amorphous Al₂O₃ with 7.2 OH/nm², Mo(CO)6 adsorbed on a full inhibitor layer of methanethiol (bound by MeSH + OH* → CH3S* + H2O; 4.5 per nm²), less one molecule per cell,, 1.11 nm² cell, gas at 10 Pa by transition-state theory on ωB97M-V//r2SCAN+rVV10 (remark: not checked against measurements; one patch of a glass that a learned potential made; the slab has a lower form; with estimated vibrations) → base-10 logarithm of the equilibrium fractional coverage of the intact adsorbate at 250 °C, without reactions -5.8